Computed values

When an ordered monolayer of the silanetriol C10H7F17O3Si (O-H* + R-Si(OH)3 → O-Si(OH)2R* + H2O, R = 1H,1H,2H,2H-perfluorodecyl) on Si(111), with one OH on each top Si atom is calculated with optB88-vdW on rev-vdW-DF2 geometries (remark: not checked against measurements; the silanes aren't cross-linked; a small difference, which magnifies errors), the incremental reaction energy per added molecule (2.23 → 2.61 nm⁻², negative if exothermic) is -2.3 eV and the incremental reaction energy per added molecule (2.61 → 3.13 nm⁻², negative if exothermic) is -2.3 eV. When the recoil ejection of HfS from the surface of monoclinic HfO₂(-111), initially bare, with O replaced by S at 6.9 per nm² (kick along the outward normal to the group HfS as a whole with ligands that it shared with its neighbours, which has 4 Hf-S and 1 S-Hf bonds to the surface and whose Hf lies 1.21 Å below the highest atom, 1.31 nm² cell at 0 K, one trajectory after a recoil of 16.34 eV, the departing fragment being the kicked atoms with any ligands that hung on them, less any that have broken away) is calculated with r²SCAN molecular dynamics, the fragment rise at 14.63 fs is 0.56 Å, the fragment rise at 29.33 fs is 1.08 Å, the fragment rise at 44.66 fs is 1.58 Å, the fragment rise at 58.15 fs is 2.00 Å, the fragment rise at 75.43 fs is 2.51 Å and the fragment rise at 96.43 fs is 3.05 Å. When the reaction Ge-Ge + NH3 → Ge-NH2 + H-Ge of one molecule with one Ge-Ge bond in a-GeSe (at one 2.5 Å bond picked for a low transition state and for a low product, with the attacked Ge bonded to 3 Se and 1 Ge, and the leaving Ge to 4 Ge at angles of 82°, 107° and 112° to the bond) is calculated with PBE0-D3(BJ) on r²SCAN+rVV10 geometries (remark: the same calculation in r2SCAN+rVV10 missed its lab check on reaction energies; a learned potential made the glass), the product-state energy with the free molecule plus empty glass as the zero of energy (negative = more stable) is 0.29 eV. When a Re-for-In substitution in bixbyite In₂O₃ (#206) (on the In site with 6 O neighbours at a mean 2.19 Å, net spin 0 μB at charge +4 and 1 μB at charge +3) is calculated with DD-r²SCAN (remark: the host also self-traps holes; such barriers missed their lab check, and real ones can be far lower), the height of the crossing point above the initial-state minimum in the configuration coordinate diagram, hole capture at q = +3 is 0.01 eV and the Marcus hole-capture barrier, q = +3 is 0.01 eV. When an O atom (bonded to 1 In and 3 Zn at 1.93 to 2.23 Å) in amorphous oxide with a metal composition of In:Ga:Zn = 2:1:2 (defect-free, quenched sample 7) is calculated with r²SCAN with semicore states (remark: such values missed their lab check; a learned potential made the glass), the C_Q (e²qQ/h) of ¹⁷O is -1.69 MHz. When a Ga atom (bonded to 5 O; 2.44 Å from the defect) at interstitial H (charge -1; as a hydroxyl; nearest metals Ga at 2.4 Å, Ga at 2.5 Å, Ga at 2.5 Å, Ga at 2.7 Å and Ga at 2.8 Å) in amorphous In-Ga oxide (In:Ga = 1:5) is calculated with LAK on r²SCAN geometries (remark: such values missed their lab check; a learned potential made the glass; metals trap two of the electrons, and in HSE06 such forms are almost never as stable as charge +1), the gallium-71 quadrupolar coupling C_Q is -25.6 MHz. We ran r2SCAN on V_N + F near the Al₂SiO₅/GaN(0001) interface (1.5 Å into the GaN from interface 1, the Ga face, (0001), of GaN against Al2SiO5) (remark: one site in one model; the defect moves or rebonds away from this site; includes a wider rearrangement of the stack; not checked against measurements) and found that its E_pass (vs. F₂ molecules, EF at GaN midgap, exothermic if negative) is -2.54 eV and its HF-based passivation reaction energy with 1/2 H₂ by-product (negative if exothermic), Fermi energy at mid-gap of GaN is 0.28 eV. When Be on C's site next to Si on C's site in C (Fd-3m) (charge 0) is calculated with r2SCAN (remark: such values missed their lab check; one k-point can split like atoms by about 0.3 eV), the C 1s binding-energy shift from the defect-free crystal in the initial-state approximation (average of 3 atoms 1.7 Å from the defect center) is -0.83 eV, the C 1s binding-energy shift from the defect-free crystal in the initial-state approximation (average of 3 atoms 2.4 Å from the defect center) is -1.36 eV, the C 1s binding-energy shift from the defect-free crystal in the initial-state approximation (average of 3 atoms 2.7 Å from the defect center) is 0.75 eV, the C 1s binding-energy shift from the defect-free crystal in the initial-state approximation (average of 2 atoms 2.9 Å from the defect center) is -0.17 eV and the C 1s binding-energy shift from the defect-free crystal in the initial-state approximation (average of 3 atoms 3.1 Å from the defect center) is 0.52 eV. When an Al atom (bonded to 5 O at 1.81 to 1.96 Å; 3.4 Å from the defect's centre; 2.3 Å into the amorphous Al2O3 from the interface) at interstitial O (charge +2; spin moment 2 μB; 0.6 Å into the amorphous Al2O3 from the interface) in a stack of (100)-oriented orthorhombic Hf₀.₅Zr₀.₅O₂ on amorphous Al₂O₃ is calculated with HSE06 ΔSCF (remark: atoms' shifts narrowly missed their lab check; one small model of the interface; the alloy is an ordered stand-in; the mean of any spin-split line; a lower structure may be missing; the frozen core made Al's shifts 12% off in test molecules), the Al 2p CLS vs. the same atom with the defect absent is 0.37 eV. When an intermediate of the gas-phase silylation Rh(acac)(cod) + SiH2Cl2 → Rh(SiHCl2)(cod) + Hacac (singlet, whose only reacting bonds are the old Rh-O and the new Rh-Si; Hacac: acetylacetone (enol), acac: acetylacetonate, cod: 1,5-cyclooctadiene) is calculated with PBE0-D3(BJ)//ωB97X-D3(BJ) (remark: not checked against measurements), the enthalpy change from the free reactants at 298 K is -18.9 kJ mol⁻¹. We ran ωB97M-V/SMD//B3LYP-D4 on the wet-etch scission of the Si-N bond in the silicon oxynitride cluster Si(OSiH₃)₂(NH₂)-NHSiH₃ by 2 × HF (3 further explicit waters, etchant at 1 mol/L, its parts already together, associative path) (remark: this method missed its lab check; probably overstates the barrier, as another protonated group would leave first; rough, as its top isn't a saddle; ωB97M-V's Si-N barriers are far below those from measured etch rates) and found that its overall free-energy barrier ΔG‡ (25 °C, largest climb from the reactants or any earlier minimum) is 23.9 kJ mol⁻¹ and its common logarithm of the transition-state theory (TST) rate per bond per second with 1 molar pre-associated etchant at 25 °C is 8.6. We ran r²SCAN ΔSCF on an Y-for-Ge substitution paired with a Si-for-Ge substitution in α-quartz GeO₂ (#152) (charge -1, atom: Y with 4 O at 2.10 to 2.12 Å, part of the defect) (remark: such values missed their lab check, which had only other elements) and found that its Y 3d XPS chemical shift vs. Y on the Ge site (q = -1) is 0.01 eV, its initial-state term of ΔEB(Y 3d) (reference: Y on the Ge site, defect charge -1) is -0.03 eV and its final-state component of the Y 3d CLS (vs. Y_Ge with q = -1) is 0.04 eV. We ran RPBE//rev-vdW-DF2 on the elementary step SiBr₂Cl₂* → SiBrCl₂* + Br* on the Si-terminated (210) surface of HfSi (cell with b < c < a) (remark: not checked against measurements) and found that its reaction energy with each species adsorbed separately is -1.99 eV. When interstitial Ir diffusion in MoN (#62) (axes b < c < a) is calculated with r2SCAN, the Bader charge on Ir in the most stable configuration is 0.16 e, the μ(Ir) in the lowest-energy state is 0 μ_B, the relaxation volume Ω_rel of the lowest-energy state is 22.7 Å³, the minimum Ir-N distance in the ground state is 1.91 Å and the minimum Ir-Mo distance in the ground state is 2.45 Å. We ran PBEsol on the band of the symmetric Si-C stretch of CH3 bonded to Si (mixed with the symmetric Si-O stretch of O bonded to two Si; one mode per cell) at the reacting site before the step O-SiMe3* + HfCl4 → O-HfCl3* + SiMe3Cl (earlier: SiMe3(NMe2) binds at O-H and loses NMe2 as HNMe2) on alpha-cristobalite SiO₂ (101) surface carrying 4.9 × 10¹⁴ single silanols/cm² (1.6 nm² cell) (remark: not checked against measurements; less sure, as it couples to atoms that were held) and found that its infrared intensity I⊥ (per cell, field perpendicular to the surface plane) is 5.0 km/mol. When a slab model of the monoclinic ZrO₂ (111) surface (P21/c, free-standing, 6 cation layers) (bare, doped with 2 Y for Zr and 1 O vacancy per 49 Å² cell, dopants in the second cation layer) is calculated with LDA on r²SCAN+rVV10 geometries (remark: the same calculation in r2SCAN+rVV10 missed its lab check), the Y segregation energy relative to the slab centre (negative if favourable) is -0.538 eV per Y. We ran HSE06+D3(BJ)//r²SCAN+rVV10 on a 6-atom Ta cluster on clean beta-phase Si₃N₄(0001) (unreacted with the surface) (remark: the same calculation in r2SCAN+rVV10 missed its lab check; an atom lies within the surface; rests on an intact structure that is metastable against reacting with the surface; the surface is metastable, as it has a lower form; the flat form isn't level) and found that its energy of the non-flat (heaped or upright) geometry referenced to the flat-lying geometry is 0.44 eV. We ran r2SCAN on an O atom (bonded to 3 In and 1 Ga; 2.88 Å from the defect) at interstitial H (charge +1; as a hydroxyl; nearest metals Ga at 2.4 Å, In at 2.6 Å, In at 2.7 Å, In at 2.8 Å and In at 3.1 Å) in amorphous In-Ga mixed oxide with a molar In-to-Ga ratio of 3:1 (remark: such values missed their lab check; a learned potential made the glass; the sign means little, as η is near 1) and found that its C_Q (e²qQ/h) of ¹⁷O is -2.52 MHz and its EFG asymmetry parameter η is 0.90. We ran rev-vdW-DF2 on r²SCAN+rVV10 geometries on the reaction Si-O + H2 → Si-H + H-O of one molecule with one Si-O bond in Si₄₄O₆₆ model of amorphous SiOₓ with x = 1.5 (at one 1.6 Å bond picked as typical, with the attacked Si bonded to 4 O, and the leaving O to 2 Si at an angle of 156° to the bond) (remark: the same calculation in r2SCAN+rVV10 missed its lab check on reaction energies; the glass is a bond-switching model; the attacked bond doesn't fully break) and found that its product-state energy with the free molecule plus empty glass as the zero of energy (negative = more stable) is 1.55 eV. When Si diffusion along the coincidence interface of Rh(111) with N-terminated TiN(111) (matched at 16:13 surface cells, rotated by 13.9°, TiN strained by -0.4% and -0.4%) is calculated with r2SCAN (remark: this method missed its lab check; an idealized interface), the Q = E_f + Em along [-101] (E_f = 0 if no defect must form) is 1.76 eV, the Q = E_f + Em along [1-21] (E_f = 0 if no defect must form) is 1.76 eV, the activation energy in the easiest direction minus the bulk value is -1.09 eV and the Qgb − Qv + E_seg (minimum over directions, E_seg < 0 for segregation) is -1.35 eV. When a free-standing (0001) slab, 0.72 nm thick, of TaN (#187) (5 atomic layers, both faces Ta-terminated, with 6.7 H atoms/nm² adsorbed in an ordered layer on the top face, 300 K, current along [11-20]) is calculated with PBEsol + non-self-consistent spin-orbit coupling on rescaled r²SCAN geometries (remark: not checked against measurements; functionals differ widely on its moments), the ballistic conductance per unit width at E − EF = -0.2 eV is 5.70 G₀/nm, the ballistic conductance per unit width at E − EF = -0.1 eV is 4.99 G₀/nm, the ballistic conductance per unit width at E − EF = +0.1 eV is 3.98 G₀/nm and the ballistic conductance per unit width at E − EF = +0.2 eV is 3.50 G₀/nm. When a Si antisite on the C site paired with a Si antisite on the C site in 4H-SiC (#186) (4H polytype, charge +1, spin 1/2, on the hexagonal site of C and the hexagonal site of C, about Cs symmetry, nucleus: Si with 3 C at 1.86 to 1.87 Å and 1 Si at 2.22 Å, 2.22 Å from the atom with the most spin, mean of 2 alike) is calculated with DD-PBE0 on HSE06 geometries, the Voronoi spin population of the atom is 0.095 electrons. When the etch step (*Ge)SiH2(OH) + H(g) → *Ge• + SiH3(OH)(g) (H• breaking the last Si-Ge back bond, from the Si side) on Ge(111) covered by 1 ML H (one per top Ge atom) (1.25 nm² cell) is calculated with rev-vdW-DF2//r²SCAN+rVV10 (remark: r2SCAN+rVV10 missed its lab check on barriers; no saddle was found; semilocal DFT tends to lower or remove radicals' barriers), the maximum energy climb along the path through desorption, from any state to a later one is 0.22 eV. We ran LAK on r²SCAN geometries on an O atom (neighbours Zn at 1.96 Å (which has 4 O), In at 2.18 Å (5 O), In at 2.19 Å (6 O), In at 2.20 Å (5 O); 2.42 Å from the defect) at an O vacancy (charge +2; the missing O was bonded to 2 In and 2 Zn; nearest metals Zn at 2.1 Å, In at 2.4 Å, Zn at 2.5 Å, In at 2.7 Å and In at 3.2 Å) in amorphous In-Zn oxide (In:Zn = 2:1) (remark: such values missed their lab check; a learned potential made the glass) and found that its C_Q (e²qQ/h) of ¹⁷O is 1.81 MHz and its EFG asymmetry parameter η is 0.86. We ran HSE06 on r²SCAN+rVV10 geometries on wurtzite Al₀.₇₅Sc₀.₂₅N with 2.08% of the anions replaced by P (stress-free, one quasi-random Al36Sc12PN47 cell, uniform polarization reversal through the layered hexagonal structure) (remark: not checked against measurements) and found that its polarization switching barrier is 152.3 meV per formula unit. When N on O's site next to Sc on Hf's site in HfZrO4 (Pc) (an ordered alloy, in its lowest form at each charge) is calculated with HSE06 (remark: not checked against measurements), the ΔEf (q = +2, EF = E_VBM) at a hydrostatic volume change ΔV/V0 = -1.5% is 73 meV, the ΔEf (q = +2, EF = E_VBM) at a hydrostatic volume change ΔV/V0 = +1.5% is -85 meV, the strain-induced shift in formation energy under -2% in-plane biaxial strain on (001), q = +2, EF = E_VBM is 132 meV, the strain-induced shift in formation energy under +2% in-plane biaxial strain on (001), q = +2, EF = E_VBM is -194 meV, the ΔEf (q = +2, EF = E_VBM) at -1% strain under uniaxial stress along [100] is 5 meV and the ΔEf (q = +2, EF = E_VBM) at +1% strain under uniaxial stress along [100] is -7 meV. We ran ωB97M-V//ωB97X-D3(BJ) on the protolytic elimination of HI from Ti(CH₃O)₂I₂ + CH₃OH to form Ti(CH₃O)₃I in the gas phase (remark: this method missed its lab check on activation energies; the saddle lies below the separated products) and found that its activation enthalpy ΔH‡ at 298 K for the singlet pathway from isolated reactants is -5.5 kJ mol⁻¹. We ran B2GP-PLYP-D3(BJ)//ωB97X-D3(BJ) on the gas-phase EI fragmentation pathway Mn(CF₃)(CO)₅ + e⁻ → [Mn(CO)₅]⁺ + CF₃ + 2e⁻ (remark: not checked against measurements) and found that its thermodynamic threshold (T = 0 K) is 10.42 eV. When a Sr-for-Hf substitution in zircon-type HfSiO₄ is calculated with DD-RSH-CAM (remark: a charge may not be stable), the free-to-bound emission linewidth at 300 K (electron capture in charge state -1) is 0.86 eV. When the aqueous cleavage of the Ge-O bond of Ge(OH)3-OSiH3 (a cluster model of SiGe's oxide) by OH⁻ (no further explicit waters, etchant at 1 mol/L, associative path) is calculated with LC-ωPBE-D3(BJ)/SMD//B3LYP-D4 (remark: this method missed its lab check; the change with temperature is unreliable; with so few waters the barrier may be far off), the log10 of the Eyring rate constant per bond (s⁻¹) at 80 °C and 1 M etchant is 6.1. We ran RPBE//r²SCAN+rVV10 on the reaction O-H* + ZrCp(NMe2)3 → O-Zr(C5H5)(NMe2)2* + HNMe2 (first ligand exchange) on hydroxylated α-phase Al₂O₃(0001) slab with 5.1 on-top OH and 5.1 bridging OH per nm² (1.37 nm² cell) (remark: not checked against measurements) and found that its ΔE_ads before reaction (negative if bound) is 1.23 eV and its reaction energy from separated reactants to separated products, best site found is -0.83 eV. We ran RPBE on rescaled r²SCAN geometries on a free-standing (001) slab, 1.17 nm thick, of MoSi₂ (#139) (9 atomic layers, both faces Si-terminated and cut 1.29 Å above the next Mo layer, with 9.7 N atoms/nm² adsorbed in an ordered layer on the top face, 300 K, current along [110]) (remark: not checked against measurements) and found that its width-normalised Sharvin conductance GSh/W is 6.39 G₀/nm, its area-specific ballistic conductance G_bal/A is 0.418 ×10¹⁵ S/m², its area-normalized ballistic conductance relative to bulk is 3.61, its ratio of electrical conductivity to that of the bulk for a common constant relaxation time is 2.56 and its ballistic conductance normalised by that of the bare film for the same transport direction is 1.70.